{"compound": "OH-terminated amorphous SiO2 (4.1 OH nm⁻²)", "system": "C atom (in a molecule with no bond to the surface; bonded to H and 2 C; one of 2 alike) of intact adsorbed pyrrole, adsorbed at an areal density of 0.69/nm²", "method": "PBEsol ΔSCF on r²SCAN+rVV10 geometries", "remark": "not checked against measurements; one small patch, and a learned potential made the glass; the surface is metastable, as it has a lower form", "core-level C 1s binding-energy shift (relative to C bonded to H and 2 C in gaseous pyrrole) [eV]": 0.11}